Simulation summary

Ga-Zn-O in the amorphous phase (Ga:Zn at. ratio 1:2), O atom (bonded to 1 Ga and 3 Zn; 3.41 Å from the defect) at an O vacancy (charge +2; the missing O was bonded to 1 Ga and 2 Zn; nearest metals Zn at 1.8 Å, Ga at 1.9 Å, Zn at 2.2 Å, Ga at 3.1 Å and Zn at 3.4 Å) / r2SCAN (remark: not checked against measurements; a learned potential made the glass; includes a lasting rearrangement of the glass; without the cell's charged background, about 0.2 eV higher per unit of positive charge; with the core hole its sign may differ) / initial-state O 1s binding-energy shift (relative to its element's mean in the defect-free film) 0.70 eV / initial-state O 1s binding-energy shift (relative to the same atom without the defect) 0.34 eV